Calculated properties

crystal  space group  theory  mean free path of electrons at 300 K in r2SCAN [nm]
trigonal Ti₂Be₂C₃  P-3m1  phonons alone in r2SCAN, at 300 K  23.8
orthorhombic In₃GeO₆  Cmc2₁  phonons alone in r2SCAN, at 300 K  12.1
cubic LiNiGa₂  Fm-3m  phonons alone in r2SCAN, at 300 K  14.4
Mg2HfB6  P6/mmm  phonons alone in r2SCAN, at 300 K  14.2
trigonal Ni₂Be₂P  P3m1  phonons alone in r2SCAN, at 300 K  10.4
hexagonal Sc₄Mo₅C₉  P-6m2  phonons alone in r2SCAN, at 300 K  1.7
orthorhombic FeB₂ (iron diboride)  Pmmn  phonons alone in r2SCAN, at 300 K  7.2
hexagonal Zr₄N₃  P6₃/mmc  phonons alone in r2SCAN, at 300 K  3.4
rhombohedral Ti₃B₄C  R-3m  phonons alone in r2SCAN, at 300 K  38.7
HfZrO  P21/c  phonons alone in r2SCAN, at 300 K  7.3
MgZr2  R-3m  phonons alone in r2SCAN, at 300 K  4.1
monoclinic Pd₃Au₂Cd  C2/m  phonons alone in r2SCAN, at 300 K  44.8
hexagonal TbCoGeH₂  P6₃/mmc  phonons alone in r2SCAN, at 300 K  3.2
NdPt3B  P4mm  phonons alone in r2SCAN, at 300 K  36.8
trigonal TlHf₃S₆  P-3m1  phonons alone in r2SCAN, at 300 K  3.1
hexagonal HoScB₄  P6/mmm  phonons alone in r2SCAN, at 300 K  10.7
tetragonal Au₅CdSi  P4/mmm  phonons alone in r2SCAN, at 300 K  9.8
cubic ScZr₃C₄  Pm-3m  phonons alone in r2SCAN, at 300 K  16.9
hexagonal Zr₂InN  P6₃/mmc  phonons alone in r2SCAN, at 300 K  6.6
orthorhombic Sc₃ZnAl₇Ge  Pmmm  phonons alone in r2SCAN, at 300 K  14.1
monoclinic Sc₅O₇  C2/m  phonons alone in r2SCAN, at 300 K  7.0
tetragonal Ac₄AsS₃  I4/mmm  phonons alone in r2SCAN, at 300 K  8.8
orthorhombic Tl₃GeO₆  Cmc2₁  phonons alone in r2SCAN, at 300 K  6.3
hexagonal ScSe (scandium monoselenide)  P6₃/mmc  phonons alone in r2SCAN, at 300 K  5.1
trigonal OsRh₃Be₁₆Al₄  P3m1  phonons alone in r2SCAN, at 300 K  18.0
trigonal LiCa₂C₁₂As  P-3m1  phonons alone in r2SCAN, at 300 K  29.1
HoCo2B2  I4/mmm  phonons alone in r2SCAN, at 300 K  12.2
tetragonal CaY₄PtAu₉  I4mm  phonons alone in r2SCAN, at 300 K  12.4
Ca2Pd6Be  Fm-3m  phonons alone in r2SCAN, at 300 K  25.9
hexagonal Ni₃GaTe₂  P6₃/mmc  phonons alone in r2SCAN, at 300 K  6.3
Mg3B4O  R-3m  phonons alone in r2SCAN, at 300 K  10.1
Ti6CN5  C2/m  phonons alone in r2SCAN, at 300 K  5.3